Simulation summary

| Compound | Space group | Theory | Result |
|---|---|---|---|
| Al3Ag8Sr3 | C2/m | r²SCAN | imaginary dielectric function ε_2 (interband only) at 0.5 eV 100; imaginary dielectric function ε_2 (interband only) at 0.75 eV 66; imaginary dielectric function ε_2 (interband only) at 1 eV 36; imaginary dielectric function ε_2 (interband only) at 1.25 eV 24; imaginary dielectric function ε_2 (interband only) at 1.5 eV 17; imaginary dielectric function ε_2 (interband only) at 2 eV 12 |
| Cr2FeRbO8 | Pnma | r2SCAN+U | effective mass of electrons along the crystallographic b axis 6.2 m₀; electron effective mass along [001] 32 m₀ |
| O3-type TiNaS2 | - | r²SCAN | 3d-projected local density of states at the Fermi level per eV per titanium atom 0.86; 3p-projected local density of states at the Fermi level per eV per sulfur atom 0.080 |
| K3SiH7 | C2/m | r²SCAN | effective mass of electrons along the crystallographic b axis 0.59 m₀; electron effective mass along the a axis 0.70 m₀; effective mass of electrons along the ab-plane normal 0.91 m₀ |
| Al2RaSe4 | I422 | r2SCAN+rVV10 shifted to the HSE06 gap | static index of refraction (electronic only) 2.19; ε_∞ 4.80; refractive index at 589 nm 2.28; optical anisotropy Δn in the long-wavelength limit 0.063; birefringence at 589 nm 0.072; Abbe's number 20 |
| AlIn3Au2Ca2 | Cm | r²SCAN | Au 5d electron count per atom (filled states) 9.6; mean energy of the filled gold 5d states measured from the Fermi level -5.28 eV; In 5s electron count per atom (filled states) 1.3; mean energy of the filled indium 5s states measured from the Fermi level -5.78 eV; In 5p electron count per atom (filled states) 2.5; mean energy of the filled indium 5p states measured from the Fermi level -2.87 eV |
| Ga2CuPtLa | P4/nmm | r²SCAN | lightness in the CIE L*a*b* color space 81; color coordinate a* 3; CIELAB b* 9; chroma C* 10 |
| In3Rh4Sc | I4/mmm | r²SCAN | free-carrier plasma frequency 3.93 eV; Fermi-surface rms average of v_F 5.13 ×10⁵ m/s; λ × ρ_0 18.6 ×10⁻¹⁶ Ω m²; lowest plasma frequency ω_p 3.12 eV; ω_p,max 4.28 eV; resistivity scaling figure of merit ρλ for the best axis 15.4 ×10⁻¹⁶ Ω m² |
| K3NS2O6·H2O | P-1 | r2SCAN shifted to the HSE06 gap | principal refractive index at 589 nm (axis inclined 48° to c) 1.55; principal refractive index at 589 nm (axis inclined 42° to c) 1.57; refractive index for 589 nm light polarised at an angle of 17° to the b-axis 1.58 |
| Y3HfRh4 | P4/mmm | r²SCAN | 4d-projected local density of states at the Fermi level per eV per yttrium atom 0.32; 5d-projected local density of states at the Fermi level per eV per hafnium atom 0.52; 4d-projected local density of states at the Fermi level per eV per rhodium atom 0.44 |
| Mg2Ru2Ge | P4/mbm | r²SCAN | average partial charge on magnesium by Bader partitioning 1.57 e; average partial charge on ruthenium by Bader partitioning -1.44 e; average partial charge on germanium by Bader partitioning -0.26 e |
| C6H8N2S4 | P2_1/c | r2SCAN+rVV10 shifted to the HSE06 gap | threshold energy for direct absorption of 1 per micrometer 3.77 eV; computed E_onset − E_g 0.24 eV; threshold energy for direct absorption of 10 per micrometer 3.77 eV; α at 589 nm (direct transitions only) 0.00 per μm; maximum theoretical PV efficiency for a 0.5-micrometer-thick absorber (direct absorption only) 0.3 % |
| C26H39Cl2N2O4Sc | C2 | r2SCAN+SOC | VB spin splitting 0.00 meV; magnitude of the conduction-band spin splitting 1 meV |
| Ag2Ca | Cmcm | r²SCAN | distance between nearest silver atoms 2.85 Å; shortest Ca–Ag distance 3.01 Å |
| BaNd2Mn2O7 | I4/mmm | r2SCAN+U | imaginary dielectric function ε_2 (interband only) at 0.5 eV 3.8; imaginary dielectric function ε_2 (interband only) at 0.75 eV 3.5; imaginary dielectric function ε_2 (interband only) at 1 eV 2.1; imaginary dielectric function ε_2 (interband only) at 1.25 eV 7.1; imaginary dielectric function ε_2 (interband only) at 1.5 eV 5.2; imaginary dielectric function ε_2 (interband only) at 2 eV 2.4 |
| Al10Cu2La | Fmmm | r²SCAN | lanthanum electric field gradient (V_zz) 1.09 ×10²¹ V/m²; asymmetry parameter of the electric field gradient at La 0.41; absolute value of eQV_zz/h at the lanthanum nucleus 5.41 MHz; highest La NQR frequency 1.14 MHz; copper electric field gradient (V_zz) -1.84 ×10²¹ V/m²; asymmetry parameter of the electric field gradient at Cu 0.13 |